Computed values

BaPd2Bi [Pmmn] by r²SCAN -> calculated energy band gap 0.00 eV
K2NaGaP2 [Ibam] by HSE06 -> calculated energy band gap 2.12 eV
La2GeCl2 [P-3m1] by HSE06 -> calculated energy band gap 0.78 eV
Mg2Al3CrS8 [R-3m] by HSE06 -> calculated energy band gap 3.05 eV
Sc2Zr2O7 [C2/m] by DD-r2SCANH with spin-orbit coupling -> calculated energy band gap 7.07 eV
TlBa2NbO6 [C2/m] by HSE06 -> calculated energy band gap 3.53 eV
Rb17Fe5O16 [Cm] by r2SCAN+U -> calculated energy band gap 2.26 eV
OsAl2 [I4/mmm] by HSE06+D3 -> calculated energy band gap 1.00 eV